Computed values

According to r2SCAN+U, Co3Mn3Ti2O16 in Cm has a B/G of 1.90, a longitudinal sound velocity of 7.43 km s⁻¹, a sound velocity vT (shear mode) of 4.13 km s⁻¹, a mean acoustic wave velocity of 4.60 km s⁻¹, a θD of 632 K and an amorphous limit of the lattice thermal conductivity of 1.9 W/mK.